Calculated properties

Q: What does transition-state theory on RPBE with r2SCAN+rVV10's prefactor give for a single Ta adatom on Ir(111) under 3% of biaxial compression (remark: not checked against measurements)?
A: The rate per path of hopping in the easiest direction (25 °C) is 22000 s⁻¹, the rate per path of hopping in the easiest direction (100 °C) is 930000 s⁻¹, the rate per path of hopping in the easiest direction (250 °C) is 6.5e+07 s⁻¹ and the rate per path of hopping in the easiest direction (400 °C) is 6.9e+08 s⁻¹.

Q: What does transition-state theory on r2SCAN+rVV10 give for a single W adatom on the Cu_0.75Pd_0.25 top layer of Cu(111) (remark: not checked against measurements; the added element's arrangement is assumed; only a scale, as the barrier is under 3 kT)?
A: The rate per path of hopping in the easiest direction (400 °C) is 1e+11 s⁻¹.

Q: What does transition-state theory on RPBE with r2SCAN+rVV10's prefactor give for a single Ga atom adsorbed on Al(111) (remark: the same calculation in r2SCAN+rVV10 missed its lab check on barriers; only a scale, as the barrier is under 3 kT)?
A: The rate per path of hopping in the easiest direction (25 °C) is 3.6e+11 s⁻¹, the rate per path of hopping in the easiest direction (100 °C) is 5e+11 s⁻¹, the rate per path of hopping in the easiest direction (250 °C) is 7.4e+11 s⁻¹ and the rate per path of hopping in the easiest direction (400 °C) is 9.2e+11 s⁻¹.

Q: What does transition-state theory on RPBE give for an individual tungsten adatom on a two-monolayer pseudomorphic copper film on Rh(111) (remark: not checked against measurements; the adatom is metastable, as it's lower once it enters or rearranges the surface; it's partly embedded in the top layer; functionals disagree on its spin; the added element's arrangement is assumed; the prefactor is assumed, and may be tenfold off; only a scale, as the barrier is under 3 kT)?
A: The rate per path of hopping in the easiest direction (25 °C) is 7.9e+11 s⁻¹, the rate per path of hopping in the easiest direction (100 °C) is 1.5e+12 s⁻¹, the rate per path of hopping in the easiest direction (250 °C) is 3.4e+12 s⁻¹ and the rate per path of hopping in the easiest direction (400 °C) is 5.6e+12 s⁻¹.

Task: estimate the transition-state theory on PBEsol with r2SCAN+rVV10's prefactor result for a single In atom adsorbed on W(100) (remark: the same calculation in r2SCAN+rVV10 missed its lab check on barriers).
Answer: rate per path of hopping in the easiest direction (25 °C) 0.045 s⁻¹, rate per path of hopping in the easiest direction (100 °C) 28 s⁻¹, rate per path of hopping in the easiest direction (250 °C) 44000 s⁻¹ and rate per path of hopping in the easiest direction (400 °C) 2.6e+06 s⁻¹

Task: estimate the transition-state theory on RPBE result for a single Mo atom adsorbed on Ti(0001) at a biaxial strain of −3% (remark: not checked against measurements; probably depends on the cell's size; functionals disagree on its spin; the clean slab's structure differs between functionals; the prefactor is assumed, and may be tenfold off).
Answer: rate per path of hopping in the easiest direction (25 °C) 1.3e+10 s⁻¹, rate per path of hopping in the easiest direction (100 °C) 5.7e+10 s⁻¹ and rate per path of hopping in the easiest direction (250 °C) 3.3e+11 s⁻¹

Q: What does transition-state theory on r2SCAN+rVV10 give for a single Ir atom adsorbed on Pt(111) at a biaxial strain of −1.5% (remark: not checked against measurements)?
A: The rate per path of hopping in the easiest direction (25 °C) is 1.3e+08 s⁻¹, the rate per path of hopping in the easiest direction (100 °C) is 9.3e+08 s⁻¹, the rate per path of hopping in the easiest direction (250 °C) is 8.5e+09 s⁻¹ and the rate per path of hopping in the easiest direction (400 °C) is 2.9e+10 s⁻¹.

Task: estimate the transition-state theory on RPBE with PBEsol's prefactor result for a single Mn atom adsorbed on Pd(100) (remark: the same calculation in r2SCAN+rVV10 missed its lab check on barriers; the slab's magnetism may be an artefact).
Answer: rate per path of hopping in the easiest direction (25 °C) 1.8 s⁻¹, rate per path of hopping in the easiest direction (100 °C) 550 s⁻¹, rate per path of hopping in the easiest direction (250 °C) 360000 s⁻¹ and rate per path of hopping in the easiest direction (400 °C) 1.3e+07 s⁻¹

Q: What does transition-state theory on PBEsol with r2SCAN+rVV10's prefactor give for an individual cobalt adatom on a two-monolayer pseudomorphic palladium film on Ru(0001) (remark: not checked against measurements; the added element's arrangement is assumed; only a scale, as the barrier is under 3 kT)?
A: The rate per path of hopping in the easiest direction (250 °C) is 9.5e+10 s⁻¹ and the rate per path of hopping in the easiest direction (400 °C) is 1.7e+11 s⁻¹.

Q: What does transition-state theory on r2SCAN+rVV10 give for a single Ge atom adsorbed on Re(0001) (remark: this method missed its lab check on barriers)?
A: The rate per path of hopping in the easiest direction (25 °C) is 1e+09 s⁻¹, the rate per path of hopping in the easiest direction (100 °C) is 4.8e+09 s⁻¹, the rate per path of hopping in the easiest direction (250 °C) is 2.8e+10 s⁻¹ and the rate per path of hopping in the easiest direction (400 °C) is 7.5e+10 s⁻¹.

Task: estimate the transition-state theory on rev-vdW-DF2 result for a single Ag adatom on θ-TaN(0001), with a full layer of NH in the places of the next N (remark: the same calculation in r2SCAN+rVV10 missed its lab check on barriers; an idealized termination; the prefactor is assumed, and may be tenfold off; only a scale, as the barrier is under 3 kT).
Answer: rate per path of hopping in the easiest direction (25 °C) 3.2e+12 s⁻¹, rate per path of hopping in the easiest direction (100 °C) 4.6e+12 s⁻¹, rate per path of hopping in the easiest direction (250 °C) 7.5e+12 s⁻¹ and rate per path of hopping in the easiest direction (400 °C) 1e+13 s⁻¹

Task: estimate the transition-state theory on r2SCAN+rVV10 result for a single Pb atom adsorbed on clean InP(110) (remark: this method missed its lab check on barriers).
Answer: rate per path of hopping in the easiest direction (25 °C) 100000 s⁻¹, rate per path of hopping in the easiest direction (100 °C) 2.8e+06 s⁻¹, rate per path of hopping in the easiest direction (250 °C) 1.2e+08 s⁻¹ and rate per path of hopping in the easiest direction (400 °C) 1e+09 s⁻¹

Q: What does transition-state theory on r2SCAN+rVV10 give for a single Cu adatom on monolayer h-BN under 3% of biaxial tension (remark: this method missed its lab check on barriers; only a scale, as the barrier is under 3 kT)?
A: The rate per path of hopping in the easiest direction (400 °C) is 1.1e+11 s⁻¹.

Q: What does transition-state theory on PBEsol with r2SCAN+rVV10's prefactor give for Ni adatom on graphene, biaxial tensile strain ε = 3%, single-adatom limit (remark: the same calculation in r2SCAN+rVV10 missed its lab check on barriers)?
A: The rate per path of hopping in the easiest direction (25 °C) is 76000 s⁻¹, the rate per path of hopping in the easiest direction (100 °C) is 2.7e+06 s⁻¹, the rate per path of hopping in the easiest direction (250 °C) is 1.6e+08 s⁻¹ and the rate per path of hopping in the easiest direction (400 °C) is 1.5e+09 s⁻¹.

Q: What does transition-state theory on r2SCAN+rVV10 give for a single P atom adsorbed on monolayer MoTe2 (remark: this method missed its lab check on barriers)?
A: The rate per path of hopping in the easiest direction (25 °C) is 9e+06 s⁻¹, the rate per path of hopping in the easiest direction (100 °C) is 9e+07 s⁻¹, the rate per path of hopping in the easiest direction (250 °C) is 1.2e+09 s⁻¹ and the rate per path of hopping in the easiest direction (400 °C) is 5.3e+09 s⁻¹.

Q: What does transition-state theory on RPBE with r2SCAN+rVV10's prefactor give for a single Co adatom on the Mo_0.75Au_0.25 top layer of Mo(110) (remark: not checked against measurements; functionals disagree on its spin; the added element's arrangement is assumed)?
A: The rate per path of hopping in the easiest direction (25 °C) is 0.00029 s⁻¹, the rate per path of hopping in the easiest direction (100 °C) is 0.47 s⁻¹, the rate per path of hopping in the easiest direction (250 °C) is 2200 s⁻¹ and the rate per path of hopping in the easiest direction (400 °C) is 240000 s⁻¹.